clean (111) surface of rhodium, surface Rh atom (bonded to 9 Rh, and to O of the adsorbate; 0.1 Å above the adsorbate-free surface's top heavy atom; one of 3 alike) beside intact adsorbed O3, areal coverage of 1.01 per square nanometer; RPBE ΔSCF on r²SCAN+rVV10 geometries (remark: at best metastable, as a reacted form is lower); Rh 3d5/2 binding energy (referenced to the Fermi level, calibrated to one measured line): 307.26 eV; Rh 3d5/2 relative binding energy (substrate line set to zero): 0.04 eV